First-principles data

r²SCAN run on cubic MgHfRuIr (F-43m, No. 216) finished: wavelength at the reflectance minimum = 470 nm, R_min at the reflectivity dip = 33 %
r²SCAN+rVV10 run on rhombohedral Ca2NiCu (R3m, No. 160) finished: wavelength at the reflectance minimum = 580 nm, R_min at the reflectivity dip = 47 %